Simulation summary

crystal  space group  system  method  remark  ΔE_f [eV]
monoclinic Al1 Ga3 Mg2 O8  C2/m  V_O^{0} (next to 2 Ga and 2 Mg), vs. pure elements, 28 atoms/cell  GGA-PBEsol  -  5.02
rhombohedral La2 Ru1 Si1  R3m  V_Ru^{0}, vs. pure elements, 28 atoms/cell  GGA-PBEsol  -  1.74
NbWSi3C5  P3m1  neutral C vacancy (site 4 of 5), 40-atom cell, from the pure elements  MACE-MPA-0 (machine-learned potential)  -  0.11
tetragonal Ag1 Cu1 Ge1 Hg1 Te4  I-4  V_Ag^{0}, vs. pure elements, 32 atoms/cell  PET-MAD-S 1.6+D3(BJ) (machine-learned potential)  -  0.31
rhombohedral Al1 Ba2 Mg3  R-3m  Mg_i^{0}, vs. pure elements, 24 atoms/cell  r²SCAN  -  0.47
rhombohedral P3 S1 Se4 Y8  R-3m  Se_i^{0}, vs. pure elements, 32 atoms/cell  r²SCAN  -  2.40
tetragonal Hf3 O8 Zr1  P-42m  Hf_i^{0}, vs. pure elements, 24 atoms/cell  LDA  doubtful: it includes the strain energy of another functional's geometry  2.97
hexagonal As2 La2 Pd1  P6_3/mmc  As_Pd^{0}, vs. pure elements, 30 atoms/cell  N12  doubtful: it includes the strain energy of another functional's geometry  1.13
monoclinic Au1 Cs1 I4 O12  C2  V_I^{0} (site 1 of 2), vs. pure elements, 36 atoms/cell  HSE  doubtful: it includes the strain energy of another functional's geometry  3.29
monoclinic C1 Ge2 Si13  Cm  V_Si^{0} (site 2 of 13), vs. pure elements, 32 atoms/cell  GGA-PBEsol  -  2.20
tetragonal Al5 Co1  I4/mcm  V_Al^{0} (9-fold site), 24-atom host supercell, Al-rich regime  GGA-PBEsol  -  1.19
rhombohedral Al1 In6 P5 Sb2  R3m  V_P^{0} (site 5 of 5), vs. pure elements, 42 atoms/cell  LDA  doubtful: it includes the strain energy of another functional's geometry  2.56
tetragonal Br1 Cl1 Rb1 Tl1  P4/mmm  V_Tl^{0}, vs. pure elements, 32 atoms/cell  r²SCAN  -  2.40
rhombohedral Bi1 O6 Sr3  R-3  V_Sr^{0}, vs. pure elements, 40 atoms/cell  HSE  doubtful: it includes the strain energy of another functional's geometry  10.98
In3Ga4AsSb6  P1  neutral In vacancy (site 2 of 3), 28-atom cell, from the pure elements  TM  doubtful: it includes the strain energy of another functional's geometry  2.27
tetragonal Ba2 Pd1 Rh3 Sb4  P-4m2  Sb_Rh^{0} (5-fold site), vs. pure elements, 30 atoms/cell  HSE  doubtful: it includes the strain energy of another functional's geometry  1.19
orthorhombic Al2 Ga3 In1 P6  Pmm2  V_P^{0} (site 6 of 6), vs. pure elements, 24 atoms/cell  GGA-PBEsol  -  3.35
tetragonal Al1 La1 Pt1 Si2  I4mm  Al_La^{0}, vs. pure elements, 45 atoms/cell  r²SCAN  -  4.66
hexagonal Al3 C3 Gd1  P6_3/mmc  C_Al^{0} (3-fold site), vs. pure elements, 42 atoms/cell  GGA-PBEsol  -  4.03
rhombohedral In1 N8 Sc3 Y4  R3m  Cu_i^{0}, vs. pure elements, 48 atoms/cell  TM  doubtful: it includes the strain energy of another functional's geometry  4.08
rhombohedral Sb3 Se4  R-3m  V_Se^{0} (6-fold site), 49-atom host supercell, Se-rich regime  PET-OMat-S (machine-learned potential)  doubtful: it includes the strain energy of another functional's geometry  -0.23
tetragonal Co9 Nb1 Ta1 Ti1  P4mm  V_Co^{0} (next to 8 Co and 4 Nb), vs. pure elements, 48 atoms/cell  GGA-PBEsol  -  2.15
rhombohedral Mg2 S1 Te1  R3m  V_Mg^{0} (next to 1 S and 3 Te), vs. pure elements, 64 atoms/cell  vdW-DF-cx  doubtful: it includes the strain energy of another functional's geometry  3.43
Na5HCl4  I4/mmm  neutral Na vacancy (next to 2 Cl and 4 H), 30-atom cell, from the pure elements  SevenNet-0 (machine-learned potential)  -  2.21
trigonal Ge2 Si3 Sn3  P3m1  Si_Ge^{0} (next to 4 Si), vs. pure elements, 32 atoms/cell  GGA-PBEsol  -  0.07
In5Ga2P3Sb4  Cm  neutral In interstitial, 42-atom cell, from the pure elements  LDA  doubtful: it includes the strain energy of another functional's geometry  0.59
monoclinic Al3 Ga1 Ge2 W3  C2  C_i^{0}, vs. pure elements, 27 atoms/cell  HSE  doubtful: it includes the strain energy of another functional's geometry  2.33
monoclinic Si5 Sn3  Pm  V_Si^{0} (site 5 of 5), 32-atom host supercell, Sn-rich regime  rev-vdW-DF2  doubtful: it includes the strain energy of another functional's geometry  2.21
hexagonal As3 Sn3 Y10  P-62m  Sn_As^{0}, vs. pure elements, 32 atoms/cell  GGA-PBEsol  -  0.80
trigonal F6 Li2 W1  P-31m  H_i^{0}, vs. pure elements, 27 atoms/cell  GGA-PBEsol  -  2.03
PtAu3  Pmm2  neutral C interstitial, 32-atom cell, Pt-rich  LDA  doubtful: it includes the strain energy of another functional's geometry  2.16
trigonal Ba3 Cu2 O9 Ru1  P-3m1  H_i^{0}, vs. pure elements, 30 atoms/cell  r2SCAN+D3(BJ)-ATM  doubtful: it includes the strain energy of another functional's geometry  -1.38